At the r2SCAN+rVV10 level, the reaction O-H* + HfCl4 → O-HfCl3* + HCl at a full inhibitor layer of aniline (bound by aniline + OH* → C6H6N* + H2O; 3.6 per nm²) on wz-CoO(0001) with 5.7 bridging OH nm⁻², as a model of the native oxide on cobalt (supercell area of 1.40 nm²) (remark: not checked against measurements; a higher saddle may lie on the way; from a constrained structure, not a true saddle) shows a ΔE‡ relative to the separated reactants of -1.59 eV, a ΔE‡ (from the adsorbed state) of 0.89 eV and a change in transition-state energy due to the inhibitor (inhibited − uninhibited, most favorable site on each) of 0.93 eV.